CuClI (010) surface (space group #2), 11.7 Å film by PBEsol+DMFT -> theoretical bandgap 0.00 eV
HfZr3Sb2As2 (space group #156), As-site Zn (next to 6 Zr), 1 in 8 by PET-OMAD-S (machine-learned potential) -> substitution energy 2.28 eV